First-principles data

With DFT (r2SCAN), we obtain for the N_{Si} defect in β-trisilicon tetranitride (P6₃/m, hexagonal) (charge +2, Cs symmetry, local vibrational mode: the 4th highest of 4, mostly of atoms other than the defect's N, in a phonon gap) (remark: its lab check passed, but had no case like this) a harmonic wavenumber shift Δν for ¹⁵N-for-¹⁴N substitution at the defect's nitrogen atom of -0.6 1/cm. With DFT (r2SCAN), we obtain for B on Si's site next to Pt on Si's site in diamond cubic Si (Fd-3m) (charge -1, Cs symmetry, local vibrational mode: the 2nd highest of 3) (remark: less sure, as it changed much in a smaller cell) a change in harmonic wavenumber when the defect's boron-11 atom is replaced by boron-10 of 16.3 1/cm.